First-principles data

## monoclinic KCu₃Sb₂ (C2/m)
r2SCAN results
current spin polarisation (positive for majority spin): 0.00 %
smallest principal plasma frequency: 1.82 eV
ω_p (maximum over directions): 5.28 eV
ρλ: 22.4 10⁻¹⁶ Ω m²
ρ × λ (best axis): 11.4 10⁻¹⁶ Ω m²
ρλ figure of merit along the least favorable axis: 80.5 10⁻¹⁶ Ω m²

## tetragonal Co₃Ga₂ (P4/mmm)
r2SCAN results
current spin polarisation (positive for majority spin): 35 %
smallest principal plasma frequency: 2.65 eV
ω_p (maximum over directions): 4.91 eV
ρλ: 12.8 10⁻¹⁶ Ω m²
ρ × λ (best axis): 9.6 10⁻¹⁶ Ω m²
ρλ figure of merit along the least favorable axis: 40.6 10⁻¹⁶ Ω m²